First-principles data

We ran r²SCAN+D3(BJ) on Rb2Na3LiH6 in C2 and found that its mean electronic relative permittivity is 2.855 and its long-wavelength refractive index (mean over directions) is 1.690.
We ran SevenNet-l3i5 (machine-learned potential) on NaAgF6 in R-3 (uniaxial strain ε = +1% along [1-100]) and found that its volume is 14.8 Å³ per atom.
We ran DFT (PBEsol) on Pt8NiPd in P4/m ((001) plane strained biaxially by -0.8%) and found that its volume is 14.5 Å³ per atom.
We ran DFT (PBEsol) on YPd in Cmcm (uniaxially strained by +2.4% along [010], zero transverse strain) and found that its density of states within about 0.2 eV of the Fermi level is 0.690 states/eV per atom, its mean Fermi velocity is 4.728 10⁵ m/s, its energy relative to the unstrained cell is 5.520 meV/atom and its uniaxial stress, positive in tension is 3.158 GPa.